| Formula | Space group | Case | Theory | Remark | Result |
|---|---|---|---|---|---|
| B2 NiMn | - | tungsten on the manganese site (WMn), site fraction 1/16 | r²SCAN | - | lattice parameter a 2.925 Å; avg. dopant–NN distance (8 neighbors) 2.524 Å; relative change in volume per atom 0.618 % |
| tetragonal HfTiMoCu(110) slab | P4mm | film thickness 4.6 Å | r²SCAN | - | theoretical band gap E_g 0.0 eV |
| cubic LiBa2RuO6 | Fm-3m | - | PBEsol | doubtful | enthalpy of formation -2.0 eV atom⁻¹ |
| A15 Mo3Pt | - | manganese on the molybdenum site (MnMo), site fraction 1/24 | HSE06 | - | near-Fermi-level density of states (DOS, window half-width ≈ 0.4 eV) 0.721 states/eV per atom; spin polarization near E_F -2.46 %; total spin moment per cell 3.872 μB; maximum spin magnetic moment on a single atom 3.927 μB |
| tetragonal ordered Sr0.5Ca0.5CuF4 | I-4 | gallium on the copper site (GaCu) (site 2 of 2), site fraction 1/8 | HSE06 | doubtful | theoretical maximum bandgap in the neighbourhood of the Fermi energy 1.815 eV |
| monoclinic Rb2TcBr2I4 | C2/m | - | PBEsol | without LO-TO splitting | top zone-centre optical mode 230 cm-1 |
| trigonal HfTaCN(11-20) slab | P3m1 | film thickness 7.7 Å | r²SCAN | - | E_vac − E_F 3.9 eV |
| SrSc4Zn5 | - | (110) film, about 7 Å thick (on the ordered crystal's own axes), with Ba for the outermost Sr | HSE06 | - | theoretical band gap E_g 0.0 eV |